First-principles data

With DFT (PBE), we obtain for TiGeSi [C2/c] a volume of 15.2 Å³/atom.
Calculations on Sn on the As site (next to 1 Al and 3 Ga) in CuPt-ordered GaAlAs2 [R3m] (1 of 14 replaced) with r2SCAN meta-GGA yield a calculated widest gap near the Fermi level of 1.182 eV and a calculated gap between filled and empty levels of 0.000 eV.
With PET-OMat-S (machine-learned potential), we obtain for Ru2GaBi [P21] a bulk modulus of 137 GPa.
Calculations on Sn4SiGe3O16 [Imm2] with r²SCAN+rVV10 yield a mean electron effective mass of 0.25 m_e.
Calculations on Hf3ZrS8 [P2/m] with rev-vdW-DF2 (remark: doubtful: it includes the strain energy of another functional's geometry) yield a formation energy of -1.76 eV/atom.
With DFT-LDA, we obtain for the (100) surface of FeB-type TiSi [Pnma] (16.3 Å film) (remark: doubtful: it includes the strain energy of another functional's geometry) a surface energy of 2.63 J/m2.
Calculations on NbMoN2 [P-6m2] with r2SCAN meta-GGA yield a lattice constant a of 2.940 Å and a lattice constant c of 5.529 Å.
Calculations on a (0 1 0)-oriented surface of SiGeO4 [Cmmm] (15.5-Å-thick slab) with DFT (PBEsol) yield an ionization energy of 7.73 eV.